lanthanum copper oxysulfide (P4/nmm, tetragonal) was studied in r2SCAN, where its K$_{0}$ equals 91 GPa.
Within r2SCAN, TiWN$_{2}$ (P4/mmm, tetragonal) is found to have a K$_{0}$ of 342 GPa.
Within r2SCAN, Tb$_{2}$CoOs$_{3}$ (R$\bar{3}$m, rhombohedral) is found to have a K$_{0}$ of 191 GPa.
LaSc$_{3}$Te$_{6}$ (P2$_{1}$/m, monoclinic) was studied in r²SCAN+rVV10, where its K$_{0}$ equals 54 GPa.
Within r2SCAN, Y4In2O (I4/mmm) is found to have a K$_{0}$ of 71 GPa.
Tm2C2Te (C2/m) was studied in r²SCAN+rVV10, where its K$_{0}$ equals 90 GPa.
Within r2SCAN, SrMgF4 (Cmc21) is found to have a K$_{0}$ of 74 GPa.
Within r²SCAN+rVV10, germanium diselenide (P4$_{2}$/nmc, tetragonal) is found to have a K$_{0}$ of 32 GPa.
Rb$_{2}$K$_{12}$Se$_{7}$ (R$\bar{3}$, rhombohedral) was studied in r2SCAN, where its K$_{0}$ equals 17 GPa.
PbSc2Te4 (P2/m) was studied in r2SCAN, where its K$_{0}$ equals 39 GPa.
Fe5Co4Ge (C2/m) was studied in r2SCAN, where its K$_{0}$ equals 185 GPa.
Within r2SCAN, Sr$_{3}$IrO$_{6}$ (P2$_{1}$/c, monoclinic) is found to have a K$_{0}$ of 115 GPa.